Crystal; System; Functional; Remark; Result
intact In–O bond close to the Al2O3/In0.5Ga0.5As(001) interface with cation termination; 0.5 Å into the amorphous Al2O3 from interface 1, the upper cation-terminated (001) face of In0.5Ga0.5As against Al2O3, total charge 0, reaction: In-O + H2O → In-OH + H-O; r2SCAN+rVV10; "one path at one site in one model; not checked against measurements"; "energy change from the isolated neutral site and gaseous H2O to the initial state 0.12 eV; TS energy referenced to the separated reactants, neutral site and gas-phase H2O 0.59 eV"
regular Si-O bond near the interface of nitrided SiO2 on Si(001); 0.9 Å into the amorphous SiO2 from interface 1, total charge 0, reaction: among the atoms of Si-O + H2O, a step that breaks O-H and forms Si-O and O-H; r2SCAN meta-GGA; "one path at one site in one model; the reactants have a lower arrangement; not checked against measurements"; energy change from the isolated neutral site and gaseous H2O to the initial state -0.14 eV
O vacancy near the interface of SiO2 on polar 4H-SiC surfaces; 5.6 Å into the amorphous SiO2 from interface 2, the C face, (000-1), of 4H-SiC against SiO2, total charge 0, reaction: Si-Si + H2O → Si-OH + H-Si; r2SCAN+rVV10; "one path at one site in one model; an end point may not be fully relaxed; not checked against measurements"; "energy change from the isolated neutral site and gaseous H2O to the initial state -0.29 eV; TS energy referenced to the separated reactants, neutral site and gas-phase H2O 1.59 eV; ΔEFS vs. neutral site + H2O(g) -1.59 eV"
O-vacancy defect near the interface of an amorphous Al2O3 film on amorphous SiO2; 0.9 Å into the amorphous SiO2 from interface 1, total charge 0, reaction: Si-Si + H2O → Si-OH + H-Si; RPBE; "one path at one site in one model; an end point may not be fully relaxed; not checked against measurements"; energy change from the isolated neutral site and gaseous H2O to the initial state 0.26 eV
regular Si-O bond near the interface of SiO2-covered polar Al0.25Ga0.75N faces; 1.6 Å into the amorphous SiO2 from interface 1, the metal face, (0001), of Al0.25Ga0.75N against SiO2, total charge 0, reaction: Si-O + H2O → Si-OH + H-O; r2SCAN+rVV10; "one path at one site in one model; may include a change elsewhere in the stack; not checked against measurements"; "energy change from the isolated neutral site and gaseous H2O to the initial state -1.46 eV; TS energy referenced to the separated reactants, neutral site and gas-phase H2O 0.35 eV; ΔEFS vs. neutral site + H2O(g) -2.68 eV"
an O vacancy near the interface of amorphous SiO2 on monolayer MoS2; 3.2 Å into the amorphous SiO2 from interface 1, total charge 0, reaction: Si-Si + H2O → Si-OH + H-Si; r2SCAN+rVV10; "one path at one site in one model; an end point may not be fully relaxed; may include a change elsewhere in the stack; the reactants have a lower arrangement; not checked against measurements"; energy change from the isolated neutral site and gaseous H2O to the initial state -0.55 eV